Computed values

crystal & space group & case & theory & remark & result \\
\hline
Al1 Bi2 O6 Ru1 & R3, rhombohedral & 1 + 1 superlattice & r²SCAN & - & largest spin moment on one atom 0.763 μB \\
Cl1 Cr1 P1 & - & freestanding sheet, two layers, parallel, P over Cl & rev-vdW-DF2 & - & largest spin moment on one atom 2.349 μB; binding energy of the two layers 0.254 J/m² \\
Cs2V2I3Br3 & P-3m1 & 2 + 2 superlattice & PBEsol & not the ground state & largest spin moment on one atom 2.479 μB \\
Bi2 Mn1 Te4 & - & freestanding sheet, two layers, turned 180°, Te over Te & vdW-DF-cx & - & largest spin moment on one atom 4.286 μB \\